bulk AlSb (F-43m) in which 3.12% of the aluminum sites are occupied by germanium (impurity density 5.4×10²⁰ cm⁻³) (ordered doping with neutral centers, lattice parameters constrained to undoped r2SCAN+rVV10 values, excluding spin-orbit coupling) was studied in r2SCAN (remark: not checked against measurements), where its change in energy on doping of the lowest minority-spin level arising from the splitting of the conduction band edge equals -0.439 eV, its spectral weight of the lowest minority-spin CBM-derived level equals 10 %, its minority-spin CB edge shift (doped − undoped), second-lowest split level equals 0.013 eV and its spectral weight of the second-lowest-energy component of the split conduction band minimum in the minority-spin channel equals 88 %.

Within harmonic transition-state theory on optB88-vdW//rev-vdW-DF2, adsorbed CH3CH(CH3)OH → adsorbed CH3C(CH3)OH + adsorbed H on Rh(111) bearing 2.5 Me-amd ligands per nm² (1.57 nm² cell, Me-amd: N,N'-dimethylacetamidinate) (remark: the same calculation in rev-vdW-DF2 missed its lab check on clean surfaces' barriers; may be too fast, as any rise to the separated fragments isn't counted) is found to have a log10(k1/s⁻¹), forward step, T = 200 °C of 1.5, a log10(k1/s⁻¹), forward step, T = 300 °C of 3.4 and a log10(k1/s⁻¹), forward step, T = 400 °C of 4.8.

Within r2SCAN, the Ti-B pair (Ti on Ru's site and interstitial B) in ruthenium metal (Ru) (P63/mmc) (cell with 96 lattice sites, defect–defect distance 4.51 Å, 1 bridging host atom, B 6-fold coordinated to Ru) is found to have a relaxation volume change ΔV_rel on pairing of -0.2 Å3, a maximum displacement d_max of the host atoms of 0.14 Å, a Bader charge on Ti of 1.42 e, a minimum Ti-Ru distance of 2.56 Å, an off-centre shift of titanium relative to its lattice site of 0.05 Å and a Bader charge on B of -0.02 e.

Within r2SCAN, a free-standing 3.07 nm thick (100) film of cobalt monosilicide (CoSi) (P213) (slab of 56 atomic layers ending in Co/Si on each side, both truncated 1.32 Å above the next Co/Si plane, 300 K, current flow along the in-plane <100> axis of higher conductance) (remark: not checked against measurements; magnetic here, unlike the bulk, perhaps spuriously; functionals differ widely on its moments) is found to have a ballistic Landauer conductance per unit width at μ − EF = -0.2 eV of 7.80 G₀/nm, a ballistic Landauer conductance per unit width at μ − EF = -0.1 eV of 4.71 G₀/nm, a ballistic Landauer conductance per unit width at μ − EF = +0.1 eV of 5.17 G₀/nm and a ballistic Landauer conductance per unit width at μ − EF = +0.2 eV of 5.73 G₀/nm.

Within r2SCAN, an O dopant on a P site neighboring a Cd dopant on an In site in indium(III) phosphide (InP) (charge state 0) (remark: HSE06 may give another structure) is found to have an average net Bader charge of 3 indium atoms at a distance of 2.9 Å from the defect centre of 0.99 e, an average net Bader charge of 3 phosphorus atoms at a distance of 3.3 Å from the defect centre of -0.82 e, an average net Bader charge of 5 phosphorus atoms at a distance of 4.2 Å from the defect centre of -0.83 e, an average net Bader charge of 2 indium atoms at a distance of 4.4 Å from the defect centre of 0.82 e and an average net Bader charge of 3 phosphorus atoms at a distance of 5.1 Å from the defect centre of -0.83 e.

Within r2SCAN+rVV10, a C atom (in a molecule with no bond to the surface; bonded to N and 2 C; C-N 1.37 Å, C-C 1.40 to 1.41 Å) of intact adsorbed benzotriazole on Si(100)-2×1 surface saturated with H–Si–Si–OH dimers, all oriented the same way within a row (coverage 0.85 × 10¹⁴ cm⁻²) (remark: the surface is metastable, as it has a lower form) is found to have a height above the topmost non-hydrogen atom of the adsorbate-free surface of 2.2 Å.

the hydrogen interstitial (H_i) in the vicinity of the SiO2–4H-SiC(11-20) interface (1.5 Å into the 4H-SiC from interface 1, bonded to 1 C + 1 Si at charge +1, bonded to 2 Si at charge -1, Fermi level at the VBM of 4H-SiC, against H2 molecules) was studied in HSE06 (remark: one site in one model; not checked against measurements), where its E_form(q = +1) equals 0.11 eV, its E_form(q = 0) equals 2.22 eV and its E_form(q = -1) equals 4.03 eV.

P-3m1 HfS2 doped with 6.2×10^20 cm^-3 N on S sites (2.08% substitution) (non-SOC calculation, bulk layered phase, ordered array of charge-neutral dopants, undoped lattice constants from r2SCAN+rVV10) was studied in LAK on r2SCAN+rVV10 geometries (remark: not checked against measurements), where its root-mean-square matrix element for hole scattering by dopants, multiplied by the cell volume, at wavevector transfer 0.58 Å⁻¹ and 0.04 eV from the band edge equals 28 eV Å³.

Within r2SCAN+rVV10, the reaction SiH3CH3(g) → SiH2CH3* + H* (dissociative adsorption; SiH2CH3 goes to the Ge atom and H to the Si atom) at the two atoms of one dimer (bare Si and bare Ge) on clean Si0.5Ge0.5(001)-(2×1) with ain-plane = a_Si (ε = −2.0%) (in-plane supercell area 2.36 nm²) (remark: one random arrangement of the alloy) is found to have a new Si-Ge bond length in the product of 2.37 Å and a new H-Si bond length in the product of 1.49 Å.

An Y dopant on a Zr site neighboring a C dopant on an O site in monoclinic zirconium dioxide (P21/c) (charge 0, spin 1/2, on the O site with 3 Zr at a mean 2.09 Å, about C1 symmetry, nucleus: Y with 6 O at 2.17 to 2.36 Å and 1 C at 2.87 Å, part of the defect, 2.87 Å from the atom with the most spin) was studied in DD-PBE0 on HSE06 geometries (remark: the isotropic part lacks core polarization), where its ⁸⁹Y isotropic hyperfine coupling constant equals 1.54 MHz and its axial component b of the ⁸⁹Y hyperfine tensor (where A∥ = a + 2b) equals -0.19 MHz.

A C dopant on a Si site neighboring an Al dopant on a Si site in alpha-quartz silicon dioxide (P3221) (spin state with total moment 1 μB for defect charge 0 and 0 μB for defect charge -1) was studied in HSE06 (remark: the carrier changes its orbital on the way; one vibration describes it poorly; from an extrapolated curve; such barriers missed their lab check, and real ones can be far lower), where its classical barrier for hole capture at charge state -1 (configuration-coordinate diagram) equals 0.04 eV.

An O atom (bonded to 4 Ga at 1.83 to 2.31 Å) in amorphous-phase Ga2O3 (sample 5, generated by quenching, no defect introduced) was studied in r2SCAN (remark: such values missed their lab check; a learned potential made the glass), where its ¹⁷O quadrupolar coupling constant C_Q equals -3.29 MHz and its ηQ equals 0.84.

Within DD-r2SCAN, a S dopant on an O site in ordered Hf0.5Zr0.5O2 (Pc) (O site, 2 Hf + 2 Zr neighbours at a mean 2.19 Å, net moment 0 μB at charge +6 and 1 μB at charge +5) (remark: it has rearranged away from the named sites; one charge is never the lowest (negative U); an unsure charge correction; a lower structure may be missing; the host also self-traps holes; such barriers missed their lab check, and real ones can be far lower) is found to have a classical barrier for hole capture at charge state +5 (configuration-coordinate diagram) of 0.11 eV and a nonradiative hole capture barrier in the Marcus approximation, charge state +5 before capture of 0.19 eV.

an intermediate local minimum on the potential energy surface of the gas-phase protolysis PtF6 + HCl → PtClF5 + HF (triplet, whose only reacting bonds are the old Pt-F and the new H-F) was studied in r2SCAN-D4//ωB97X-D3(BJ) (remark: not checked against measurements; strong spin-orbit coupling is left out), where its enthalpy relative to the separated reactants at 298 K equals -23.2 kJ/mol.

Within r2SCAN ΔSCF, a Ga dopant on a Mg site neighboring a Ga dopant on a Mg site in magnesia (MgO) (charge 0, atom: Ga with 6 O at 2.00 to 2.09 Å, part of the defect) (remark: such values missed their lab check, which had only other elements) is found to have a Ga 2p core-level shift with respect to Ga_Mg in the +1 charge state of -0.60 eV, an initial-state Ga 2p binding-energy shift with respect to the Ga_Mg defect with charge +1 of -0.39 eV and a Ga 2p XPS shift due to final-state effects (referenced to gallium substituting for magnesium in the +1 charge state) of -0.21 eV.

TiN (Fm-3m) (in shear on (111) along [1-10], other stresses relaxed) was studied in RPBE, where its shear stress (true) at 1.4% applied shear strain equals 2.72 GPa, its shear stress (true) at 3.5% applied shear strain equals 6.68 GPa, its shear stress (true) at 7% applied shear strain equals 12.8 GPa, its shear stress (true) at 10.5% applied shear strain equals 18.4 GPa, its shear stress (true) at 14% applied shear strain equals 23.2 GPa and its shear stress (true) at 17.5% applied shear strain equals 26.7 GPa.

Within HSE06, Gd on Si's site in HfSiO4 (I41/amd) (remark: a charge may not be stable; the host's gap may be too narrow; not checked against measurements; 4f levels left out) is found to have a trap level Et − Ev (+1/0) of 1.76 eV, a trap depth Ec − Et (+1/0) of 5.48 eV, a trap level Et − Ev (0/-1) of 1.92 eV and a trap depth Ec − Et (0/-1) of 5.33 eV.

Within r2SCAN, a Ga atom (bonded to 5 O; 3.62 Å from the defect) at an O vacancy (charge +2; the missing O was bonded to 3 Ga; nearest metals Ga at 1.6 Å, Ga at 2.0 Å, Ga at 2.1 Å, In at 2.9 Å and Ga at 3.6 Å) in amorphous indium gallium oxide with an atomic In:Ga ratio of 1:5 (remark: such values missed their lab check; a learned potential made the glass) is found to have a ⁷¹Ga quadrupolar coupling constant C_Q of -18.4 MHz and a ηQ of 0.70.

Ga on Al's site next to Zn on Al's site in α-Al2O3 (R-3c) (charge 0, spin 1/2, about C1 symmetry, nucleus: Ga with 6 O at 1.89 to 2.09 Å, part of the defect, 4.26 Å from the atom with the most spin) was studied in HSE06 (remark: HSE06, which gave the structure, may spread the hole too far), where its CQ(⁶⁹Ga) equals 9.25 MHz, its quadrupolar asymmetry parameter ηQ equals 0.18, its integrated spin magnetization in the atom's Voronoi volume equals -0.001 electrons and its s-projected spin magnetization within the atom's PAW sphere equals -0.001 electrons.

A Ga atom (bonded to 4 O at 1.83 to 1.95 Å) in amorphous multicomponent oxide with In, Ga and Zn cations in a mole ratio of 2:3:1 (sample 6, generated by quenching, no defect introduced) was studied in HSE06 on r2SCAN geometries (remark: such values missed their lab check; a learned potential made the glass), where its ⁷¹Ga quadrupolar coupling constant C_Q equals 21.2 MHz.

the gas-phase silylation Mo(CH2CHCH2)Cp(CO)2 + SiH2Cl2 → Mo(SiHCl2)Cp(CO)2 + CH3CHCH2 was studied in transition-state theory with Eckart tunneling on ωB97M-V//ωB97X-D3(BJ) (remark: not checked against measurements; part of the path wasn't followed, so the barrier may be higher), where its base-10 logarithm of the high-pressure-limit probability of reaction per collision at 100 °C equals -18.6, its base-10 logarithm of the high-pressure-limit probability of reaction per collision at 200 °C equals -15.8, its base-10 logarithm of the high-pressure-limit probability of reaction per collision at 300 °C equals -14.0 and its base-10 logarithm of the high-pressure-limit probability of reaction per collision at 400 °C equals -12.7.

the reaction Ru(CH3CH(CH2)CH3)Cl(CO)3* → RuCl(CO)3* + CH3CH(CH2)CH3* on Al/Ru-terminated RuAl(110) was studied in harmonic transition-state theory on optB88-vdW//rev-vdW-DF2 (remark: the same calculation in rev-vdW-DF2 missed its lab check on barriers; a ligand is bound by another atom than usual; only an estimate, as no saddle converged), where its log10(k1/s⁻¹), forward step, T = 200 °C equals -5.6, its log10(k1/s⁻¹), forward step, T = 300 °C equals -2.3 and its log10(k1/s⁻¹), forward step, T = 400 °C equals -0.1.

2H-phase WS2 (P63/mmc) with 6.25% substitution of Cl for S (dopant density 2.3×10²¹ cm⁻³) (bulk layered crystal, periodic array of neutral dopants, at the undoped r2SCAN+rVV10 lattice, a competing form, site symmetry m) was studied in r2SCAN+rVV10 (remark: not checked against measurements), where its relative energy ΔE with respect to the lowest-energy configuration of site symmetry 3m equals 0.01 eV, its ⟨dNN⟩ around Cl equals 2.597 Å, its smallest interatomic separation between Cl and its nearest neighbors (NN) equals 2.485 Å, its largest distance from Cl to a nearest neighbor equals 2.820 Å, its deviation of the chlorine position from the ideal site equals 0.29 Å and its net magnetic moment per dopant equals 0.99 μB.

The etch step PF3(g) → F (on 1 Ti) + PF2 (on 1 O and 1 Ti) (PF3 breaking its P-F bond) on pristine tetragonal SrTiO3(001) with TiO2 termination (1.21 nm² slab cell) was studied in r2SCAN+rVV10, where its QTAIM charge of the reacting Ti atom in the transition state equals 2.31 e, its QTAIM charge of the reacting O atom in the transition state equals -1.28 e, its QTAIM charge of the reacting P atom in the transition state equals 2.31 e and its QTAIM charge of the reacting F atom in the transition state equals -0.81 e.

Si at an interstitial site in indium gallium zinc oxide (ZnInGaO4) (R3m) (ordered approximant, net defect charge +4 e) was studied in r2SCAN (remark: rough, as an atom is too loosely held to be harmonic; its structure depends on the supercell's size), where its on-site force constant of Si along the softest direction equals 34.5 eV/Å², its intermediate principal value of the onsite force-constant tensor Φii of the silicon atom equals 40.3 eV/Å² and its maximum principal value of the onsite force-constant tensor Φii of the silicon atom equals 41.8 eV/Å².

A C atom (in C4H10Al; bonded to 3 H and C; one of 2 alike) of reacted AlEt3 (split into C4H10Al (on Hf and O) and C2H5 (on Hf)) on pristine monoclinic HfO2(001) (coverage 0.95 × 10¹⁴ cm⁻²) was studied in r2SCAN ΔSCF on r2SCAN+rVV10 geometries (remark: not checked against measurements; the surface is metastable, as it has a lower form; other products may be lower), where its shift in carbon 1s binding energy from that of carbon bonded to 3 H and one C in the gas-phase AlEt3 monomer equals -0.62 eV, its initial-state part of the C 1s binding-energy shift relative to C bonded to 3 H and C in gas-phase AlEt3 equals 0.44 eV and its final-state relaxation contribution to the C 1s core-level binding-energy shift vs. gaseous AlEt3 (C bonded to 3 H and C) equals -1.06 eV.

Co on W's site beside an adatom of H in free-standing monolayer 2H-WSe2 was studied in dielectric-dependent range-separated hybrid r2SCAN (remark: a charge is only barely stable), where its favored charge state with the Fermi energy at the gap centre equals 0.00 e, its most positive stable charge state equals 1 e and its minimum stable defect charge q_min equals -2 e.

Within PBEsol, interstitial S at the 1/2⟨111⟩ edge dislocation in niobium metal (Nb) (Im-3m) (Burgers vector b = 1/2⟨111⟩, ξ = ⟨112⟩, glide on (110), linear defect density of 1 per 8.0 Å) (remark: the same calculation in r2SCAN missed its lab check in other metals) is found to have a binding energy to the dislocation (positive = attractive) of 1.36 eV.

Vacancy-mediated migration of Ti in tungsten (W) (Pm-3n) (on the W sublattice, in a pair with one W vacancy) was studied in RPBE on r2SCAN geometries (remark: the same calculation in r2SCAN missed its lab check on differences between solutes), where its diffusion activation energy at the equilibrium vacancy concentration equals 6.35 eV and its diffusion activation energy at constant vacancy concentration equals 2.88 eV.

Within LAK on r2SCAN geometries, an In atom (with a share of the trapped electrons; neighbours O at 2.23, 2.25, 2.25, 2.27 and 2.35 Å; nearest metal Zn at 2.96 Å; 1.68 Å from the defect) at an O vacancy (charge 0; the missing O was bonded to 2 In and 1 Zn; nearest metals In at 1.7 Å, In at 1.9 Å, Zn at 2.0 Å, Zn at 2.9 Å and Ga at 3.6 Å) in amorphous multicomponent oxide with In, Ga and Zn cations in a mole ratio of 2:1:2 (remark: such values missed their lab check, which had only other elements; a learned potential made the glass) is found to have a ¹¹⁵In NMR quadrupolar coupling parameter C_Q of -120 MHz and a ηQ of 0.58.

Within r2SCAN, V_O near the interfaces of a Hf0.5Zr0.5O2/SiO2 bilayer on Si(001) (3.6 Å into the amorphous Hf0.5Zr0.5O2 from interface 2, the first interface of SiO2 with Hf0.5Zr0.5O2, at a site bonded to 1 Hf + 3 Zr) (remark: one site in one model; one charge is only metastable; the glass itself may hold the carrier; the defect moves or rebonds away from this site; a nearby site is lower; a lower state of another sort isn't counted; not converged with the cell's size; a lower structure may be missing; the same calculation in HSE06 missed its lab check) is found to have a +2/+1 CTL with respect to the VBM of Si of 1.25 eV.

Within PBEsol on HSE06 geometries, a Si dopant on an Al site neighboring an O dopant on a N site in aluminum nitride (AlN) (charge +1, spin 1/2, about Cs symmetry, nucleus: Al with 4 N at 1.88 to 1.91 Å, 2.99 Å from the atom with the most spin, mean of 2 alike) (remark: this charge is never the stable one) is found to have a ²⁷Al nuclear quadrupole coupling constant (NQCC) of 3.68 MHz and an integrated spin magnetization in the atom's Voronoi volume of 0.009 electrons.